MgEu₂H₆ (space group P-3m1, no. 164), valence: 2 / DFT-PBEsol / on-site Coulomb interaction U(4f) from constrained-occupancy calculations: 5.80 eV